Simulation summary

## grain-boundary Cl in bcc W, S3 (111)[1$\bar{1}$0] symmetric tilt boundary, 0.70 nm² per solute atom
RPBE results
remark: the same calculation in r2SCAN missed its lab check
impurity segregation energy from substitutional solution in bulk tungsten, energetically most favourable site (negative if bound): -2.00 eV